Calculated properties

Compound  Space group  Theory  Result  experiment
GeSi  R-3m, rhombohedral  r²SCAN  net magnetic moment μ 0.0 μ_B/atom  -
CrClF2  P42/mnm, tetragonal  r²SCAN+U  calculated VBM–CBM gap 2.4 eV  -
TaSiTe  P4/nmm, tetragonal  r²SCAN+rVV10  crystal density 8.88 g/cm3; cohesion energy 5.65 eV atom⁻¹; N(EF) 0.386 per eV per atom  -
Y2MgSn2  P4/mbm, tetragonal  r²SCAN  elastic shear modulus 46 GPa; Young's modulus 112 GPa  -
KBa  Cmcm, orthorhombic  GGA-PBE  volume per atom 69 Å^3/atom  -
NaCuSnS3  Cmcm, orthorhombic  r²SCAN+rVV10  bulk modulus B 43 GPa  -
MnFeRhSi  F-43m, cubic  r²SCAN  maximum atomic magnetic moment μ_max 3.37 Bohr magnetons; magnetization 0.00 T; unsigned degree of spin polarisation at EF 0.0 %; energy gain of the FM state over the most stable alternative spin configuration -23 meV per magnetic atom  -
LuSBr  P4/nmm, tetragonal  r²SCAN+rVV10  crystal density 5.92 g/cm3; formation energy ΔEcp relative to the most competing phases 194 meV per atom; cohesion energy 5.08 eV atom⁻¹  LuSBr (FeOCl type, Pmmn): density = 5.67 g/cm³ (X-ray density)